When a stack of orthorhombic Hf0.5Zr0.5O2 between W(001) electrodes is calculated with DFT (PBEsol) (remark: one small model of the interface), the number of Bader electrons gained by the electrode per interface area is -1.98 per nm². We ran LAK on a stack of monoclinic HfO2(010) between Pt(111) electrodes (remark: one small model of the interface; run without spin) and found that its number of Bader electrons gained by the electrode per interface area is 0.54 per nm².